We ran HSE06+D3 on CO<sub>2</sub> (carbon dioxide) in Pbcn, #60 and found that its calculated direct band gap is 8.336 eV.
We ran MEAM (force field) on TiNi<sub>4</sub>Al<sub>5</sub> in P4/mmm, #123 (remark: doubtful: it relaxed to a cell whose proportions differ from the given one's by over 8%) and found that its lowest Γ-point phonon frequency excluding acoustic modes (imaginary reported as negative) is 100.2 cm^-1.